rev-vdW-DF2//r²SCAN+rVV10 predicts that the reaction HfCp2Me2 → C12H15Hf* + H* (by C-H scission; HfCp2Me2 = bis(cyclopentadienyl)dimethylhafnium) on bare tungsten(110) (in-plane cell area 1.13 nm²) (remark: not checked against measurements; other bonds change too) has a ΔE_rxn (separated reactants → adsorbed products, surface annealed) of -4.22 eV. RPBE//rev-vdW-DF2 gives the reaction Ni(Cp)* + H* → Ni* + CpH* on Ni/Si-terminated NiSi(111) (remark: this method puts whole depositions too far uphill) a Δ_rE for separately adsorbed species of 0.30 eV.